First-principles data

Calculations on trigonal In₅BN₄P₂ (P3m1, #156) ((0001) biaxial strain, ε = -2%) with DFT-PBEsol yield a calculated band gap of 0.0 eV.